DFT results

[RPBE//r²SCAN+rVV10] AlN(0001) with a 3:4 F:top-layer Al ratio, after substitution of 3.0 N nm⁻² by 3 F apiece, reaction N(surface) + 3/2 F2(g) → 3 F(surface) + 1/2 N2(g), surface area of 1.00 nm² per cell (remark: not checked against measurements; a rebuilt layer, which a real surface needn't reach; the polar slab has an unscreened field): average ΔE of reaction over the coverage range from zero to the present coverage = -10.83 eV
[PBEsol on rescaled r²SCAN geometries] orthorhombic Mo2C (space group Pbcn), interstitial O atom (O_i), most stable configuration, O chemical potential from H2O (reactant) and H2 (product) (remark: not checked against measurements; the lowest interstitial has a host atom off its site, which may take a high barrier to reach; in the undisturbed crystal it would dissolve less, bind to vacancies more strongly and perhaps move faster): E_sol (no ZPE) = 2.26 eV, impurity solution energy after r2SCAN zero-point correction = 2.07 eV
[LAK on r²SCAN geometries] a-In–Ga–Zn–O with cation ratio In:Ga:Zn = 1:3:2, O atom (bonded to 2 Ga and 1 Zn; 3.84 Å from the defect) at an O vacancy (charge +2; the missing O was bonded to 2 Ga and 1 Zn; nearest metals Ga at 1.9 Å, Zn at 2.6 Å, Ga at 2.6 Å, Ga at 3.3 Å and Zn at 3.4 Å) (remark: such values missed their lab check; a learned potential made the glass; the sign means little, as η is near 1): ¹⁷O quadrupole coupling constant (C_Q) = -3.77 MHz
[harmonic transition-state theory on r²SCAN+rVV10//rev-vdW-DF2] reaction Zr(MeCp)2* → Zr(MeCp)* + (MeCp)* on Si-terminated ZrSi2(021) (axes c < a < b) (remark: the same calculation in rev-vdW-DF2 missed its lab check on barriers; DFT didn't follow the whole path): log10(kf/s⁻¹) at 200 °C = 0.6, log10(kf/s⁻¹) at 300 °C = 2.8, log10(kf/s⁻¹) at 400 °C = 4.3, common logarithm of the rate constant of the back reaction in s⁻¹ per site, at 300 °C and unit coverages = -0.6
[transition-state theory on rev-vdW-DF2//r²SCAN+rVV10] β-Si3N4(0001) with 6.0 NH2 and 6.0 NH per nm², reaction Si-N-H* + Ti(NMe2)4 → Si-N-Ti(NMe2)3* + HNMe2 (next cycle's ligand exchange; following N-H* + SiCl4 → N-SiCl3* + HCl and then N-SiCl3* + NH3 → N-SiCl2(NH2)* + HCl and then N-SiCl2(NH2)* + NH3 → N-SiCl(NH2)2* + HCl and then N-SiCl(NH2)2* + NH3 → N-Si(NH2)3* + HCl; the grafted Si is bonded to one NH of the surface), 1.50 nm² cell (remark: r2SCAN+rVV10 missed its lab check on barriers): log10(kf/s⁻¹) at 100 °C starting from the adsorbed pre-reaction complex = 4.5, log10(kf/s⁻¹) at 200 °C starting from the adsorbed pre-reaction complex = 6.0, log10(kf/s⁻¹) at 300 °C starting from the adsorbed pre-reaction complex = 7.1, log10(kf/s⁻¹) at 400 °C starting from the adsorbed pre-reaction complex = 7.8
[HSE06 on r²SCAN geometries] amorphous In-Ga oxide (In:Ga = 2:1), O atom (bonded to 2 In and 2 Ga at 1.94 to 2.38 Å), defect-free, quenched sample 6 (remark: such values missed their lab check; a learned potential made the glass): ¹⁷O quadrupole coupling constant (C_Q) = 3.46 MHz
[DFT-HSE06] monoclinic HfO2 (space group P21/c), Te replacing O (Te_O), charge +1, spin 1/2, on the O site with 3 Hf at a mean 2.08 Å, about C1 symmetry, nucleus: O with 4 Hf at 2.17 to 2.26 Å, 2.85 Å from the atom with the most spin (remark: this charge is never the stable one): ¹⁷O isotropic hyperfine coupling constant = -31.9 MHz, uniaxial hyperfine constant b of the oxygen-17 nucleus (A∥ = a + 2b) = -7.96 MHz, ¹⁷O NQCC = -0.64 MHz, asymmetry parameter η = 0.85, Voronoi spin population of the atom = 0.061 electrons, Ns↑ − Ns↓ in the atom's PAW sphere = 0.004 electrons
[DFT-HSE06] O monovacancy near the interface of HfO2-capped, Ga-terminated GaAs(001), 4.4 Å into the amorphous HfO2 from interface 2, the lower cation-terminated (001) face of GaAs against HfO2, at a site bonded to 3 Hf (remark: one site in one model; a lower structure may be missing; this method missed its lab check): effective correlation energy U_eff at charge state +1 = 0.17 eV
[r²SCAN on HSE06 geometries] cubic diamond (C), nitrogen–vacancy centre (N_C–Vac_C), charge 0, spin 1/2, about Cs symmetry, nucleus: N with 3 C at 1.47 to 1.48 Å, part of the defect, 2.74 Å from the atom with the most spin (remark: may be spin-contaminated): ¹⁴N nuclear quadrupole coupling constant = -6.61 MHz, Voronoi spin population of the atom = 0.025 electrons
[RPBE ΔSCF on r²SCAN+rVV10 geometries] clean W(110), Al atom (in AlCl2; bonded to 2 Cl, and to 4 W of the surface) of the adsorbed product of the step AlCl3 → AlCl2* + Cl*, θ = 0.88 nm⁻² (remark: not checked against measurements; the product may have lower forms): XPS chemical shift of Al 2p3/2 vs. Al bonded to 3 Cl in AlCl3(g) (adsorbate-free surface work function added) = -4.71 eV
[transition-state theory on rev-vdW-DF2//r²SCAN+rVV10] α-cristobalite SiO2(101) with a single-silanol surface concentration of 4.9 × 10¹⁴ cm⁻², reaction O-Sn(tBu)(NMe2)2* + H2O → O-Sn(tBu)(NMe2)(OH)* + HNMe2 (co-reactant's ligand exchange; following O-H* + Sn(tBu)(NMe2)3 → O-Sn(tBu)(NMe2)2* + HNMe2; the grafted Sn is bonded to one O of the surface), in-plane supercell area of 1.63 nm² (remark: r2SCAN+rVV10 missed its lab check on barriers; the products lie above the transition state): log10 of the pseudo-first-order rate constant (s⁻¹) for reaction of a free site with the gas at 1 Torr and 300 °C = 4.7, log10 of the pseudo-first-order rate constant (s⁻¹) for reaction of a free site with the gas at 1 Torr and 400 °C = 4.3, log10(kf/s⁻¹) at 100 °C starting from the adsorbed pre-reaction complex = 8.4, log10(kf/s⁻¹) at 200 °C starting from the adsorbed pre-reaction complex = 9.1, log10(kf/s⁻¹) at 300 °C starting from the adsorbed pre-reaction complex = 9.6, log10(kf/s⁻¹) at 400 °C starting from the adsorbed pre-reaction complex = 9.9
[DFT-r2SCAN] a-In–Ga–Zn–O with cation ratio In:Ga:Zn = 3:2:1, In atom (bonded to 6 O; 2.67 Å from the defect) at interstitial H (charge -1; as a hydroxyl; nearest metals Ga at 2.5 Å, In at 2.7 Å, In at 2.9 Å, In at 2.9 Å and In at 3.0 Å) (remark: not checked against measurements; a learned potential made the glass; it may ionize in a larger cell; metals trap two of the electrons, and in HSE06 such forms are almost never as stable as charge +1; includes a lasting rearrangement of the glass; without the cell's charged background, about 0.2 eV higher per unit of positive charge; with the core hole its sign may differ): initial-state In 1s core-level binding energy shift relative to the In average in the defect-free film = -0.17 eV, initial-state In 1s core-level shift (CLS) from the same atom's binding energy in the pristine structure = 0.12 eV
[rev-vdW-DF2] Mg_3 on clean GaAs(110), most stable structure located, not reacted with the substrate (remark: the same calculation in r2SCAN+rVV10 missed its lab check; may include a change of the surface itself; the flat form isn't level): energy released per atom when isolated adatoms aggregate into the cluster (positive if exothermic) = 0.00 eV, detachment energy of one atom to an isolated adatom = 0.33 eV, E_form per atom (vs. bulk metal) = 0.08 eV, per-atom atomisation energy of the adsorbed cluster into gas-phase atoms, leaving the clean slab = 1.29 eV
[r²SCAN+rVV10] α-AlF3(01-12) at its sixfold site, reaction Al* + 3 F* + Hacac(g) → Al vacancy + AlF2(acac)(g) + HF(g) at a top Al atom (originally bonded to 6 F), 1.92 nm² cell (remark: this method missed its lab check on which materials etch): overall reaction energy, normalised to the number of atoms removed = 4.56 eV
[one-shot HSE06 on r²SCAN+rVV10 orbitals and geometries] wurtzite ZnO (10-10) slab model (space group P63mc, 6 cation layers, no substrate), 2×1 surface cell, unpassivated surfaces, 2 N_O and 1 V_O per 34 Å² supercell, dopants in the next-to-outermost cation layer (remark: not checked against measurements; the k-mesh can miss a band edge): ionization energy of the surface near the dopants = 6.12 eV, VBM depth below the far-side vacuum level = 6.53 eV, electron affinity (EA) at the face closest to the dopants = 4.40 eV, electron affinity χ on the far side of the film = 4.81 eV, calculated band gap (counting any surface states) = 1.7 eV
[HSE06 on r²SCAN geometries] an extra Ni atom in amorphous MgSiO3, Fermi level at mid-gap (remark: not checked against measurements; a learned potential made the glass): thermodynamically stable charge state = 1 e
[HSE06 on r²SCAN geometries] Zn2SnO4 (P4122) doped with 3.1×10^21 cm^-3 Ti on Sn sites (25% substitution), neutral dopants in a periodic supercell, undoped r2SCAN lattice parameters, without SOC (remark: not checked against measurements): centroid of the second-lowest Ti d resonance in the conduction band, measured from the valence band maximum = 7.01 eV, bottom of the second-lowest Ti d level in the conduction band above the valence band edge = 6.38 eV, upper band edge of the 2nd-lowest Ti d level in the CB above the VB edge = 7.63 eV, fractional occupation of the second-lowest Ti d level in the CB = 0.0 %, share on Ti of the second-lowest Ti d level in the conduction band = 46 %
[DFT-PBEsol] anatase TiO2 co-doped with 1 Gd substituting for Ti and 1 interstitial H per 16 formula units, lowest-energy ordering found, zero-stress cell, space group Pm, a and b of the ideal anatase cell chosen so that a ≤ b, single domain at 0 K under fixed strain (remark: the same calculation in r2SCAN+rVV10 missed its lab check; a very soft mode makes the permittivity uncertain along one axis; functionals disagree on whether it's polar): orientationally averaged static dielectric constant = 49.7, static εr (E ∥ a) = 63.4, static dielectric constant along b = 55.8, static dielectric constant along c = 29.8
[LC-ωPBE-D3(BJ)/SMD//B3LYP-D4] breaking of the Si-O bond in a cluster model of SiO2, Si(OH)3-OSi(OH)3, on reaction with HF in the aqueous phase, no added explicit water, 1 mol L⁻¹ etchant, associative reaction path (remark: this method missed its lab check): overall free-energy barrier ΔG‡ (25 °C, largest climb from the reactants or any earlier minimum) = 99.5 kJ mol⁻¹, log10 of the reaction rate per bond in 1/s from the Eyring equation at 25 °C with 1 M etchant = -4.6
[DFT-HSE06] interstitial O near the a-Al2O3/a-InGaZn4O7 interface, 4.3 Å into the amorphous InGaZn4O7 from interface 1, bonded to 1 Ga + 1 In + 2 Zn at charge 0, bonded to 2 Al + 1 In + 1 Zn at charge -2 (remark: one site in one model; shallow levels aren't counted; includes a wider rearrangement of the stack; the defect moves or rebonds away from this site; its depth differs with its charge): stable charge state at the a-InGaZn4O7 VBM = 0.00 e, q at EF = E_CBM of amorphous InGaZn4O7 = -2 e
[HISS] ordered Hf0.5Zr0.5O2 (space group Pc), Sb replacing Hf (Sb_Hf), net magnetization 1 μB (q = -2), 0 μB (q = -3), metastable geometry for q = -2 (remark: one charge is never the lowest (negative U); the same atoms are lower as another defect): configuration-coordinate difference ΔQ between the q = -2 and q = -3 equilibrium geometries = 4.66 amu^½ Å, maximum atomic displacement between charge states -2 and -3 = 0.41 Å
[DD-r²SCAN] MgO, B–Ga defect pair (B_Mg–Ga_Mg), charge-state-specific ground-state geometry (remark: not checked against measurements): charge-state transition level (0/2+) referenced to the VBM = 6.45 eV, pressure coefficient of the energy separation from the VBM up to the (+2/0) level = 36 meV/GPa, d[EC − ε(+2/0)]/dP = 29 meV/GPa
[r²SCAN+rVV10] superlattice of alternating (100) layers of anatase TiO2 and GeO2, 2 and 2 cation planes in turn, stress-free, space group Pmna, the ideal anatase cell's axes (remark: not checked against measurements): a-axis length = 3.727 Å, b-axis length = 3.764 Å, c-axis lattice constant = 9.270 Å, V/f.u. = 32.51 Å^3
[ωB97X-V] saddle point for gas-phase formation of RuO(SiF3)F3 from RuOF4 and SiF2 by insertion, on the singlet surface: r_Ru–F (breaking bond) = 1.89 Å, Mayer bond order of the breaking Ru–F bond = 0.71, d(Ru–Si) of the forming bond = 2.85 Å, Mayer bond order of the developing ruthenium–silicon bond = 0.45, d(Si–F) of the forming bond = 2.57 Å, Mayer bond order of the developing silicon–fluorine bond = 0.08